Simulation summary

| compound | system | theory | remark | change in zero-point energy from the separated reactants to the product [eV] |
|---|---|---|---|---|
| H-terminated Si(111) with one H per top-layer Si atom | etch step (*Si)3SiF + F(g) → (*Si)2SiF2 + *Si• (F• breaking the Si-Si back bond), simulation cell with a 1.15 nm² cross-section parallel to the surface | r²SCAN+rVV10 | - | 0.06 |
| 2×1-reconstructed Si<sub>0.5</sub>Ge<sub>0.5</sub>(100) surface, one H per dimer atom | etch step H(g) → H (on the site's own Si), with the surface's Ge-Si parted (the first reaction of H• near the Si-Ge dimer bond of (*Ge)(*GeH)(*Si)SiH), site with one Si atom initially bonded to one H (1.49 Å), one Si (2.36 Å) and two Ge (2.40, 2.45 Å), 1.22 nm² surface cell | r²SCAN+rVV10 | one random arrangement of the alloy | 0.20 |